First-principles data

crystal, space group, case, theory, result
orthorhombic LaYCoN₃ (lanthanum yttrium cobalt nitride), Imm2, -, r²SCAN, V/N 14 Å³ per atom
orthorhombic NaSi₂N₃, Cmc2₁, -, r²SCAN+rVV10, net magnetization 0.0 Bohr magnetons per atom
tetragonal LiBaSF, P4/nmm, -, HSE06, net magnetization 0.0 Bohr magnetons per atom
monoclinic AlCrO₂(OH)₂, Pc, -, PBE, largest atom-resolved magnetic moment 2.34 Bohr magnetons; energy of the lowest non-ferromagnetic order relative to the ferromagnetic state -38.8 meV per magnetic atom
tetragonal Mn-Ni-Be compound Mn₂Ni₂Be, I4/mmm, -, r²SCAN+rVV10, crystal density 7.17 g/cc; formation energy with respect to competing phases 41 meV per atom; cohesive energy per atom 4.39 eV/atom; density of states at the Fermi level 0.65 per eV per atom
Cs2TeI4, P4/mmm, -, HSE06, computed minimum vertical gap between the valence and conduction bands 1.98 eV
CaSeO3, P41, -, HSE06, computed minimum vertical gap between the valence and conduction bands 5.45 eV
trigonal TiSBr, P3m1, "double counting: following, kelvin: 600", "PBEsol+DMFT at 600 K, paramagnetic", paramagnetic DMFT band gap 0.0 eV; DMFT mass enhancement 1/Z 1.7; γ_DMFT per f.u. 27.2 mJ/(mol K²); maximum persistent local magnetic moment along one axis in the paramagnetic state (DMFT) 0.6 Bohr magnetons; largest equal-time local moment along one axis in DMFT 1.53 Bohr magnetons